r2SCAN+rVV10 predicts that a free-standing (111) slab of polar orthorhombic (Pca21) Hf₀.₅Zr₀.₅O₂ with 2 cation layers (polar axis c, Hf and Zr in alternate planes, 1×2 cell, with 1 × (O²⁻ added on the positive face and O²⁻ taken off on the negative face) per 91 Å² cell) (remark: not checked against measurements; it may have no barrier to the lower form; only metastable; the k-mesh can miss a band edge) has an IP of the P+ surface of 6.59 eV, an ionisation energy I of the surface with negative bound charge of 6.18 eV, an electron affinity (positive polarization face) of 3.64 eV, a depth of the conduction band minimum below the vacuum level of the negative polar face of 3.23 eV and a calculated energy band gap (counting any surface states) of 2.95 eV. HSE06 on r2SCAN+rVV10 geometries predicts that a substrate-free ZrO₂ film 2 cation layers thick, cut parallel to the (001) plane of the monoclinic P21/c crystal (bare) (remark: not checked against measurements; it may have no barrier to the lower form; only metastable; the k-mesh can miss a band edge) has an energy from the valence band maximum to the vacuum level (average of both surfaces) of 7.87 eV, a depth of the conduction band minimum below the vacuum level, averaged over both faces of 2.98 eV and a calculated energy band gap (counting any surface states) of 4.88 eV. r2SCAN+rVV10 predicts that a free-standing (-111) film of 6 cation layers cut from monoclinic (P21/c) HfO2 (bare, doped with 1 N for O and 1 F for O per 44 Å² cell, dopants in the middle layers) (remark: not checked against measurements; the k-mesh can miss a band edge) has an ionisation energy I measured to the upper of the slab's two vacuum levels of 6.84 eV, an E_vac − E_VBM at the surface with the lower E_vac of 6.72 eV, a depth of the conduction band minimum below the higher of the two surface vacuum levels of 2.73 eV, a χ (surface with lower E_vac) of 2.60 eV and a calculated energy band gap (counting any surface states) of 4.11 eV. r2SCAN+rVV10 gives a free-standing TiO₂(100) thin film (rutile, P42/mnm, 8 cation layers) (bare) (remark: not checked against measurements; the k-mesh can miss a band edge) an energy from the valence band maximum to the vacuum level (average of both surfaces) of 7.83 eV, a depth of the conduction band minimum below the vacuum level, averaged over both faces of 5.41 eV and a calculated energy band gap (counting any surface states) of 2.43 eV. r2SCAN+rVV10 predicts that a free-standing (110) film of 6 cation layers cut from rock salt (Fm-3m) AlN (bare) (remark: the same calculation in HSE06 missed its lab check; the k-mesh can miss a band edge) has a bulk-referenced ionization potential (average of the two surfaces) of 5.60 eV.